DFT results

- GdFe₂GeP [I4mm]: r2SCAN EFG V_zz (Gd) -7.54 ×10²¹ V/m², η_Q(Gd) 0.35, magnitude of C_Q(Gd) 232 MHz, maximum gadolinium nuclear quadrupole resonance (NQR) frequency 118 MHz, EFG V_zz (Fe) -1.09 ×10²¹ V/m², η_Q(Fe) 0.63
- LaCuZnAl2 [Imm2]: r2SCAN EFG V_zz (La) 7.31 ×10²¹ V/m², η_Q(La) 0.12, magnitude of C_Q(La) 36.4 MHz, maximum lanthanum nuclear quadrupole resonance (NQR) frequency 7.79 MHz, EFG V_zz (Cu) 0.93 ×10²¹ V/m², η_Q(Cu) 0.39